Simulation summary

Task: estimate the DFT-r2SCAN result for SiC [#62].
Answer: ρ 3.17 g cm⁻³, formation energy ΔEcp relative to the most competing phases 47 meV/atom and E_coh per atom 6.39 eV per atom
When SiC (phase not stated) is measured, the density is 3.217 g/cm³ (298 K) and the cohesive energy is 283 kcal/mol (heat of vaporization).

Q: What does DFT-r2SCAN give for Ti2IrAg2 [I4/mmm]?
A: The ρ is 10.25 g cm⁻³, the formation energy ΔEcp relative to the most competing phases is 101 meV/atom, the E_coh per atom is 4.81 eV per atom and the density of states at the Fermi level is 0.69 per eV per atom.

Task: estimate the DFT-HSE06 result for Ag2CdGeTeSe3 [#8].
Answer: calculated band gap 0.70 eV

Q: What does r2SCAN+rVV10 give for the (100) facet of Ga3Al2O6(AsO4) [#12] (remark: about 0.8 eV more on a face of like energy)?
A: The depth of the conduction band minimum below the vacuum level in semilocal DFT is 3.68 eV and the ionization potential (semilocal DFT) is 7.42 eV.

Task: estimate the r2SCAN+U result for MoO(AsO4) [Cc].
Answer: magnetization M 0.00 μB per atom

Task: estimate the DFT-r2SCAN result for LaNb7Cr16 [#215].
Answer: maximum local magnetic moment 2.10 μB, volume magnetization μ0M 0.00 T, modulus of the electron spin polarization P(EF) 0.00 % and energy of the lowest non-ferromagnetic order relative to the ferromagnetic state -31 meV per magnetic atom

Task: estimate the r2SCAN+rVV10, with faces that a learned potential relaxed and DFT didn't result for Gd2O3 [#186] (face: (0 0 1)).
Answer: 5 nm particle formation energy from slabs optimized with a machine learning potential rather than DFT -3.572 eV per atom

Q: What does DFT-r2SCAN give for Pt10Ag7GaB2 [#8]?
A: The ρ is 15.27 g cm⁻³, the formation energy ΔEcp relative to the most competing phases is 97 meV/atom, the E_coh per atom is 4.74 eV per atom and the density of states at the Fermi level is 0.37 per eV per atom.